RPBE ΔSCF on r2SCAN+rVV10 geometries gives a surface Pt atom (bonded to H and 9 Pt, and to C of the adsorbate; 0.2 Å above the adsorbate-free surface's top heavy atom) beside reacted dicobalt hexacarbonyl tert-butylacetylene (split into C12H9Co2O6 (on Pt) and H (on Pt)) on bare Pt(111) (coverage 0.94 per nm²) (remark: its lab check passed, but had no case like this; other products may be lower) a Pt 4f7/2 binding energy (referenced to the Fermi level, calibrated to one measured line) of 71.30 eV and a Pt 4f7/2 binding energy shift relative to the substrate peak of 0.24 eV.